Task: estimate the r2SCAN result for an In atom (bonded to 6 O; 2.85 Å from the defect) at interstitial H (charge -1; as a hydroxyl; nearest metals Ga at 2.3 Å, Ga at 2.5 Å, In at 2.7 Å, In at 2.9 Å and Ga at 2.9 Å) in amorphous InGaZnO4 quenched at 3 K/ps (remark: such values missed their lab check, which had only other elements; a learned potential made the glass; it may ionize in a larger cell; metals trap two of the electrons, and in HSE06 such forms are almost never as stable as charge +1; includes a lasting rearrangement of the glass; the sign means little, as η is near 1).
Answer: ¹¹⁵In quadrupolar coupling constant C_Q 212 MHz and quadrupolar asymmetry 0.99

Q: What does r2SCAN give for layered hexagonal (held flat) ZnO (clamped to the wurtzite phase's (0001) plane at -1% biaxial strain) (remark: not checked against measurements)?
A: The energy above the wurtzite film is 306.3 meV per formula unit.

Task: estimate the rev-vdW-DF2//r²SCAN+rVV10 result for AlCl3 adsorbed on a full inhibitor layer of butanethiol (bound by BuSH → C4H9* + S* + ½ H2; 2.7 per nm²) on bare (110) face of tungsten (simulation cell cross-section 1.48 nm²) (remark: not checked against measurements; the inhibitors move aside, over an unknown barrier).
Answer: molecular adsorption energy (negative if bound) -1.69 eV

Q: What does HSE06-D3(BJ)//r²SCAN+rVV10 give for the reaction Ru(tmm)(CO)3 → Ru(tmm)(CO)2* + CO (Ru(tmm)(CO)3 = tricarbonyl(trimethylenemethane)ruthenium) on OH-terminated amorphous SiO2 (4.1 OH nm⁻²) (simulation cell cross-section 1.45 nm²) (remark: r2SCAN+rVV10 missed its lab check on barriers; one patch of a glass that a learned potential made; the adsorbed and transition states count from slightly different forms of the surface; the saddle may be that of another motion; the slab has a lower form)?
A: The activation energy from the adsorbed state is 1.88 eV.

Task: estimate the r²SCAN + Landauer transport result for the Al-decorated Σ9 (221)[1-10] symmetric tilt grain boundary in fcc Ir (replacing Ir, 1.13 solute atoms per nm²) (remark: this method missed its lab check on pure metals' clean boundaries; may not be converged).
Answer: added area-specific resistance vs. the undoped boundary 0.082 fΩ m², specific resistance 0.716 fΩ m², R̄ 58.4 % and conductance per area from the Landauer formula 0.8148 ×10¹⁵ S/m²

Task: estimate the RPBE ΔSCF on r²SCAN+rVV10 geometries result for a surface Mo atom (bonded to 10 Mo, and to Si of the adsorbate; level with the adsorbate-free surface's top heavy atom) beside reacted SiMe3Cl (split into C3H9Si (on Mo) and Cl (on Mo)) on adsorbate-free Mo (110) facet (coverage 0.89 × 10¹⁴ cm⁻²) (remark: its lab check passed, but had no case like this; other products may be lower).
Answer: Mo 3d5/2 XPS peak position on a Fermi-referenced binding-energy scale calibrated with one measured line 227.62 eV and binding energy offset of the molybdenum 3d5/2 photoemission peak from the substrate's own peak -0.28 eV

Q: What does r²SCAN on r²SCAN+rVV10 geometries give for a Hf atom (in Cl3Hf; bonded to 3 Cl, and to 3 O of the surface) of the adsorbed product of the step O-H* + HfCl4 → O-HfCl3* + HCl on (0001) face of hexagonal-phase La2O3 after hydroxylation, with OH at an areal density of 10.0 nm⁻² (coverage 0.83 × 10¹⁴ cm⁻²) (remark: one of several forms of this termination; the surface is metastable, as it has a lower form; the product may have lower forms)?
A: The Bader atomic charge q(Hf) in the electronic ground state is 2.52 e.

Q: What does PBEsol ΔSCF on r²SCAN geometries give for the O–O complex (O_i–O_i) in bixbyite In2O3 (charge 0, atom: In with 7 O at 2.16 to 2.22 Å, 2.2 Å from the defect) (remark: such values missed their lab check, which had only other elements)?
A: The indium 3d core-electron binding energy minus its value at the same site in the defect-free lattice is -0.04 eV and the ΔE_B(In 3d) relative to the perfect-crystal In site average is -0.03 eV.

Task: estimate the RPBE-D3//r²SCAN+rVV10 result for Ta(NMe2)5 adsorbed on Si(111), with one CH3 on each top Si atom (adsorbed without dissociation, 0.87/nm²) (remark: not checked against measurements).
Answer: E_ads (negative for stable adsorption) -0.59 eV

Q: What does PBEsol give for (11-21)[1-100] STGB in hcp Ru (remark: the same calculation in r2SCAN missed its lab check)?
A: The γ_GB is 1.031 J/m^2.

Q: What does transition-state theory on r²SCAN+rVV10 give for the etch step (*N)2(*NH)HfF + HF(g) + H2O(g) → (*N)2HfF2···*NH2 + H2O(g) (HF adding across the Hf-N back bond (to *NH), with H2O as the proton's relay; Hf in place of the reacting Si atom; the site also has a dative bond to *NH) on β-Si3N4(0001) with 6.0 NH2 and 6.0 NH per nm² (1.50 nm² cell) (remark: this method missed its lab check on barriers)?
A: The base-10 logarithm of the first-order rate constant in s⁻¹ for reaction of the adsorbed reactant at 25 °C is 6.9, the base-10 logarithm of the first-order rate constant in s⁻¹ for reaction of the adsorbed reactant at 250 °C is 9.6 and the base-10 logarithm of the first-order rate constant in s⁻¹ for reaction of the adsorbed reactant at 600 °C is 11.1.

Q: What does RPBE//rev-vdW-DF2 give for SiBr2Cl2 adsorbed on the Si-terminated NbSi2(10-12) surface (remark: the same calculation in rev-vdW-DF2 missed its lab check)?
A: The adsorption energy (negative values indicate binding) is 0.25 eV and the formation energy referenced to gas-phase HCl, SiH4, HBr and H2 is -2.43 eV.

Q: What does CCSD(T)//PBE0-D3(BJ) give for the gas-phase reaction ReF2 → ReF + F (remark: a ground state's spin is unsure)?
A: The BDE at 298 K is 540.5 kJ/mol.

Task: estimate the transition-state theory on r²SCAN+rVV10 result for the reaction Al-O + H2S → Al-SH + H-O of one molecule with one Al-O bond in Al2O3 (amorphous) (single typical site: bond length 1.75 Å, Al under attack with 4 O neighbors, departing O with 3 Al neighbors and angles to the bond of 123° and 132°) (remark: not checked against measurements; a learned potential made the glass; other bonds change too; may be several orders of magnitude too high; the search is unsure in glasses with a metal; includes the molecule's move from another atom, where it may react more easily; the attacked bond doesn't fully break; no tunnelling or back reaction).
Answer: log₁₀ k (k in s⁻¹, from the reactant complex, 25 °C) -19.3

Task: estimate the r²SCAN with HSE06 band edges result for Ce on C's site in C in Fd-3m (remark: not converged with the cell's size; less sure for a partly filled d or f shell; an unsure finite-size correction; the host's gap may be too narrow; not checked against measurements).
Answer: transition level ε(1+/2+) measured from the VBM 0.79 eV and transition level ε(1+/2+) measured down from the CBM 4.51 eV

Q: What does r²SCAN+rVV10 give for tetragonal (P42/nmc) ZrO2 with Y on 12.5% of the cation sites and compensating vacancies on 3.12% of the O sites (clamped to the polar phase's (111) plane at -2% biaxial strain, in its own lowest orientation, one quasi-random Zr28Y4O62 cell)?
A: The mean Bader net atomic charge on yttrium is 2.26 e, the mean Bader net atomic charge on zirconium is 2.69 e and the mean Bader net atomic charge on oxygen is -1.36 e.